rhombohedral Ba2SrTa2O8 [R-3m, rhombohedral], cell parameters taken from Ba2SrV2O8
functional: G0W0+BSE
refractive index at 589 nm including excitonic effects: 1.998

tetragonal Co2FeSi [P4/mmm, tetragonal]
functional: SevenNet-l3i5 (machine-learned potential)
energy relative to the ordered Fm-3m structure: -7.600 meV/atom

rhombohedral Y3C2 [R-3m, rhombohedral], (11-20) plane strained biaxially by +1.6%
functional: SevenNet-0 (machine-learned potential)
E(ε) − E(0): 4.141 meV/atom
mean biaxial stress (tension positive): 1.938 GPa

monoclinic BaLaFeTaO6 [Cm, monoclinic]
functional: SevenNet-0 (machine-learned potential)
average volume per atom: 13.8 Å^3/atom

hexagonal CrSe [P63/mmc, hexagonal]
functional: MACE-MPA-0 (machine-learned potential)
E_f: -0.29 eV per atom

hexagonal Ne [P63/mmc, hexagonal], P = 8 GPa
functional: B3PW91
calculated lowest direct band-gap energy E_dir: 16.30 eV
measured: Ne (solid, Fm-3m) at ambient pressure: band gap 21.5 eV (4.2 K, exciton absorption series limit)

body-centered tetragonal NbO2 [I41/a, tetragonal], P = 6 GPa
functional: DFT-HSE06
volumetric change: -2.261 %

orthorhombic SiSe [Cmc21, orthorhombic]
functional: DFT-HSE06
calculated VBM–CBM gap: 1.08 eV

tetragonal Ti3PtAu2 [P4/mmm, tetragonal]
functional: PBEsol+DMFT
largest screened d-shell local moment in the paramagnetic phase: 0.607 μB
max. d-shell μ_inst: 1.751 μB
QP mass enhancement: 1.403

monoclinic In2Zr2Se3S3 [Pm, monoclinic]
functional: MACE-MPA-0 (machine-learned potential)
Hill shear modulus: 13.92 GPa
polycrystalline Young's modulus (Hill): 35.91 GPa
Hill-averaged Poisson ratio: 0.289
polycrystalline longitudinal sound velocity: 3.041 km/s
transverse wave speed c_T in a polycrystalline solid: 1.655 km/s
elastic-constant Debye temperature T_D: 189.7 K

rhombohedral RbK4CuAs2 [R-3m, rhombohedral], cell parameters taken from RbK4CuSb2
functional: DFT-r2SCAN
calculated lowest direct band-gap energy E_dir: 0.718 eV

orthorhombic ScNaSnS4 [Imma, orthorhombic]
functional: DFT-r2SCAN
E_f: -1.31 eV per atom